First-principles data

orthorhombic CuNaO in Cmcm / r2SCAN / calculated Kane energy of the transition across the least direct gap 0.82 eV
orthorhombic PbSr in Cmcm / r2SCAN / magnetic moment 0.00 μB/atom
tetragonal BeCuMoB2 in I-4m2 / PBEsol, harmonic / lowest optical phonon at Γ (negative if imaginary) by PBEsol 197 cm⁻¹ / highest phonon at Γ without the LO shift by PBEsol 883 cm⁻¹ / lowest phonon among the waves that double the cell (negative if imaginary) by PBEsol 92 cm⁻¹ / most imaginary phonon (negative, or 0 if there is none) by PBEsol 0 cm⁻¹ / top of the phonon spectrum by PBEsol 883 cm⁻¹ / mean phonon frequency by PBEsol 404 cm⁻¹
orthorhombic aluminium oxybromide in Pmmn / r2SCAN+rVV10 / formation energy -2.38 eV/atom
Na2TiO3 in C2/m / HSE06 / formation energy -2.49 eV/atom [observed: Na2TiO3 (A): formation enthalpy = -1576.1 kJ/mol (298 K)]
hexagonal Zr3B5C in P-62m / r2SCAN / magnetic moment 0.00 μB/atom
orthorhombic TiCaLi2O4 in Pmn21 / r2SCAN / volume 11.8 Å³/atom
tetragonal IrMg6Ge2H6 in I4/mmm / r2SCAN / formation energy -0.32 eV/atom
tetragonal RuZr3 in P4/mmm / r2SCAN / magnetic moment 0.00 μB/atom
MoTe4I in P-1 / rev-vdW-DF2 / density 6.28 g/cm³ / energy above competing phases -22 meV/atom
hexagonal Ni4YB in P6/mmm / r2SCAN+rVV10, from the optical spectrum / plasma energy of the free electrons 3.68 eV
PbS in Immm / r2SCAN / electron effective mass 0.34 m_e [observed: PbS (Fm-3m): electron mass = 0.1 m_e]